Calculated properties

r2SCAN-D4//PBE0-D3(BJ) predicts that the gas-phase reaction AsH2(OiPr) → AsH2(OH) + propene (remark: not checked against measurements) has an enthalpy of reaction at 298 K of 73.0 kJ mol⁻¹.